First-principles data

1. La-123 (Ba2LaCu3O7), +1.6% biaxial strain in the (001) plane: CHGNet 0.3.0 (machine-learned potential) average volume per atom 14 Å³/atom
2. Hg2SSe (P-4m2), +1% uniaxial strain along [001], other dimensions held: HSE06 calculated band gap 0.0 eV